DFT results

Mg at the Σ13 (431)[-111] STGB in bcc Mo, one solute per 1.01 nm² of GB, occupying the most loosely packed Mo site
functional: DFT (r2SCAN)
remark: this method missed its lab check
E_seg vs. substitutional solute in bulk Mo (E_seg < 0: segregation favored): -0.44 eV